DFT results

Task: estimate the DFT (LDA) result for KMgCdInSe₂S₂ (C2).
Answer: KCd₂InSe₂S₂–KMg₂InSe₂S₂ mixing energy (Fmm2 endmembers as reference) 2.472 meV per atom